Q: What does LAK on r2SCAN geometries give for an O atom (bonded to 2 In, 1 Ga and 1 Zn at 1.86 to 2.29 Å) in amorphous In-Ga-Zn oxide (In:Ga:Zn = 5:1:3) (defect-free, quenched sample 6) (remark: such values missed their lab check; a learned potential made the glass; the sign means little, as η is near 1)?
A: The quadrupole coupling C_Q of ¹⁷O is -2.68 MHz.